zircon (ZrSiO4), vacancy–hydrogen defect pair (V_O–H_i), charge -2, spin 1/2, about C1 symmetry, nucleus: Zr with 1 H at 1.87 Å and 6 O at 2.23 to 2.66 Å, with the most spin
functional: HSE06
remark: hardly checked against measurements for such a metal; much of the isotropic part may be the PAW potential's error; the isotropic part is numerically unsure by about 3 MHz; the orbital term is left out, and may be large; the isotropic part lacks core polarization
a_iso(⁹¹Zr): 65.6 MHz

monoclinic zirconium dioxide (#14), fluorine–fluorine defect pair (F_O–F_i), charge +1, spin 1/2, on the O site with 3 Zr at a mean 2.09 Å, about C1 symmetry, nucleus: Zr with 7 O at 2.06 to 2.32 Å and 1 F at 2.18 Å, 2.24 Å from the atom with the most spin
functional: r2SCAN on HSE06 geometries
remark: the isotropic part is numerically unsure by about 3 MHz; the isotropic part lacks core polarization; in a test radical the isotropic part was over 25% off the all-electron value
a_iso(⁹¹Zr): 2.36 MHz

HfZrO4 (HZO) (#7), carbon–magnesium defect pair (C_O–Mg_Hf), polar orthorhombic phase, Hf and Zr in alternate (001) planes, charge -1, spin 1/2, on the O site with 2 Hf and 1 Zr at a mean 2.11 Å, about C1 symmetry, nucleus: Zr with 6 O at 2.06 to 2.44 Å and 1 C at 2.31 Å, 2.31 Å from the atom with the most spin
functional: r2SCAN on HSE06 geometries
remark: the isotropic part is numerically unsure by about 3 MHz; the isotropic part lacks core polarization; in a test radical the isotropic part was over 25% off the all-electron value
a_iso(⁹¹Zr): -44.3 MHz

monoclinic hafnia (#14), lutetium–zirconium defect pair (Lu_Hf–Zr_Hf), charge +1, spin 1, about C1 symmetry, nucleus: Zr with 7 O at 2.07 to 2.18 Å, part of the defect, 3.69 Å from the atom with the most spin
functional: HSE06
remark: the isotropic part is numerically unsure by about 3 MHz; the isotropic part lacks core polarization
a_iso(⁹¹Zr): 6.28 MHz

sapphire (aluminum oxide), hafnium–zirconium defect pair (Hf_Al–Zr_Al), charge +1, spin 1/2, about C3 symmetry, nucleus: Zr with 6 O at 2.02 to 2.18 Å, part of the defect and with the most spin
functional: r2SCAN on HSE06 geometries
remark: hardly checked against measurements for such a metal; much of the isotropic part may be the PAW potential's error; the isotropic part is numerically unsure by about 3 MHz; the orbital term is left out, and may be large; the isotropic part lacks core polarization; in a test radical the isotropic part was over 25% off the all-electron value
a_iso(⁹¹Zr): 16.6 MHz